C26H24Cl6N2O2Pt [P-1] / r2SCAN+rVV10 / cohesion energy calculated with SO coupling: 4.91 eV/atom
TlBrO4 [Pnma] / r²SCAN / number of electrons in occupied 2p states per O atom: 4.7 / occupied O 2p band centre relative to the VBM: -2.44 eV
GaMg2NaS4 [I-42m] / r²SCAN / first-neighbor distance r(Ga–S): 2.28 Å / first-neighbor distance r(Mg–S): 2.46 Å / first-neighbor distance r(Na–S): 2.71 Å
Bi2Pb3Te6 [R-3m] / HSE / computed min. direct gap: 1.00 eV / computed band gap including spin-orbit coupling: 0.00 eV
MgRb4Br6 [R-3c] / r2SCAN+rVV10 shifted to the HSE06 gap / refractive index n (λ → ∞): 1.68 / clamped-ion dielectric permittivity ε(∞): 2.81 / refractive index at 589 nm: 1.70 / long-wavelength Δn: 0.008 / Δn(589 nm): 0.008 / V-number: 38
SnPd5Y [P4/mmm] / r²SCAN / color coordinate L*: 81 / a*: -1 / b* (CIELAB color): 4 / CIELAB chroma: 4
mercuric sulfate [Pmn21] / r²SCAN / conduction-band effective mass: 0.39 m₀
Sr5Rh2Ag [I4/mcm] / r²SCAN / ε′(633 nm): -2.1 / imaginary dielectric function ε_2(633 nm): 15
Al16Fe3Zr4 [P4/mmm] / r²SCAN / EFG tensor eigenvalue V_zz for Zr: 3.01 ×10²¹ V/m² / Zr quadrupolar asymmetry parameter η_Q: 0.15 / magnitude of C_Q(Zr): 12.8 MHz / highest-frequency Zr NQR line: 3.83 MHz
Ga2In3Mg4 [C2/m] / r²SCAN / G-modulus: 18.2 GPa / Young's modulus of elasticity: 48.8 GPa / Poisson ratio: 0.34 / calculated density: 4.90 g/cm3 / K: 49.0 GPa / universal anisotropy index A^U: 1.6
Ca2GaRhO6 [P21/c] / r²SCAN / average volume per atom: 11.1 Å³/atom
Cs2CeNp3O12 [R-3m] / r²SCAN / saturation magnetization: 0.034 T